Simulation summary

According to r²SCAN molecular dynamics, the recoil ejection of Si from the surface of Si(100)-(2×1) in the aligned arrangement of NH2 and H, one of each per dimer, the NH2 all on the same side of the row (kick along the outward normal to the Si atom, which has 4 Si-Si bonds to the surface and lies 3.49 Å below the highest atom, 1.18 nm² cell at 0 K, one trajectory after a recoil of 13.48 eV) has a kinetic energy of the silicon atom's motion normal to the surface at 56.91 fs into the trajectory of 2.90 eV, a kinetic energy of the silicon atom's motion normal to the surface at 67.41 fs into the trajectory of 2.44 eV, a kinetic energy of the silicon atom's motion normal to the surface at 80.35 fs into the trajectory of 1.99 eV, a kinetic energy of the silicon atom's motion normal to the surface at 95.35 fs into the trajectory of 1.64 eV and a kinetic energy of the silicon atom's motion normal to the surface at 109.57 fs into the trajectory of 1.45 eV.